DFT results

compound & space group & case & method & result \\
\hline
orthorhombic W3TiN4 & Imm2, orthorhombic & (1 0 0) face, slab thickness = 4.3 Å & DFT-r2SCAN & mean NN distance 2.060 Å; film thickness (nucleus to nucleus) 2.721 Å; minimum interatomic distance 2.028 Å \\
cubic Ag2YLa & Fm-3m, cubic & (1 1 0) face, slab thickness = 10.4 Å & DFT-r2SCAN & mean NN distance 3.047 Å; film thickness (nucleus to nucleus) 8.355 Å; minimum interatomic distance 3.013 Å \\
rhombohedral Cu3Ag2Pt & R3m, rhombohedral & (11-20) face, slab thickness = 4.1 Å & DFT-r2SCAN & mean NN distance 2.520 Å; film thickness (nucleus to nucleus) 2.885 Å; minimum interatomic distance 2.331 Å \\
tetragonal CuCo3 & P4/mmm, tetragonal & (1 1 0) face, slab thickness = 7.0 Å & DFT-PBEsol & mean NN distance 2.386 Å; film thickness (nucleus to nucleus) 5.264 Å; minimum interatomic distance 2.341 Å \\
ZnSeF & C2 & (100) surface, 6.8 Å film & DFT-HSE06 & mean NN distance 2.070 Å; film thickness (nucleus to nucleus) 3.873 Å; minimum interatomic distance 1.914 Å \\
HfZr2S6 & P-31m & sheet, 2 layers & HSE06+D3 & mean NN distance 2.540 Å; height difference Δz between the highest and lowest atoms 8.920 Å; average spacing between adjacent layers 6.046 Å \\
rhombohedral GaIrCaBa & R3m, rhombohedral & (11-20) face, slab thickness = 8.6 Å & DFT-r2SCAN & mean NN distance 2.706 Å; film thickness (nucleus to nucleus) 7.133 Å; minimum interatomic distance 2.409 Å \\
Sc5ZrSb6 & C2/m & (010) surface, 6.1 Å film & DFT-r2SCAN & mean NN distance 2.877 Å; film thickness (nucleus to nucleus) 4.445 Å; minimum interatomic distance 2.809 Å \\
Ga2In3Mg4 & - & (110) film, approximately 8 Å thick, indexed in the ordered unit cell, with Al on the outermost In sites & DFT-PBEsol & mean NN distance 2.725 Å; height difference Δz between the highest and lowest atoms 5.826 Å; nearest-neighbor distance between a substituted site and the rest of the film 2.619 Å \\
CoCu4Al5 & C2/m & (100) surface, 10.0 Å film & DFT-r2SCAN & mean NN distance 2.397 Å; film thickness (nucleus to nucleus) 9.527 Å; minimum interatomic distance 2.295 Å \\
hexagonal Bi2Ca3Sb & P63/mcm, hexagonal & (10-10) face, slab thickness = 7.2 Å & DFT-r2SCAN & mean NN distance 3.137 Å; film thickness (nucleus to nucleus) 5.180 Å; minimum interatomic distance 3.107 Å \\
monoclinic TaO2 & P21/c, monoclinic & (0 0 1) face, slab thickness = 5.1 Å & DFT-r2SCAN & mean NN distance 1.913 Å; film thickness (nucleus to nucleus) 4.439 Å; minimum interatomic distance 1.858 Å \\